Simulation summary

Crystal, Symmetry, Case, Functional, Remark, Substitutional energy [eV]
NH4At, "P-43m, #215", "substitutional As impurity at the N site, 1-in-8 replacement", r2SCAN+rVV10, -, 3.14
cobalt distannide, "I4/mcm, #140", "substitutional Pt impurity at the Co site, 1-in-8 replacement", DFT-HSE06, -, -1.64
AuCaP, "P63/mmc, #194", "substitutional Sb impurity at the P site, 1-in-8 replacement", DFT-HSE06, doubtful: it includes the strain energy of another functional's geometry, 0.43
Zn2BaGeSi, "I4mm, #107", "substitutional Sr impurity at the Ba site, 1-in-5 replacement", DFT-HSE06, -, 0.16
TiZrHf2O8, "P-42m, #111", "substitutional Nb impurity at the Ti site, 1-in-4 replacement", DFT-r2SCAN, -, 2.22
Ga3AuLa3Ge2, "P31m, #157", "substitutional Zn impurity at the Au site, 1-in-6 replacement", DFT-HSE06, doubtful: it includes the strain energy of another functional's geometry, 0.57
YLa2Sb2, "P4/mbm, #127", "substitutional Si impurity at the Sb site, 1-in-16 replacement", DFT-HSE06, -, 1.08
GaNb4C2P, "P-6m2, #187", "substitutional Li impurity at the Ga site, 1-in-4 replacement", PET-OMat-S (machine-learned potential), -, 1.39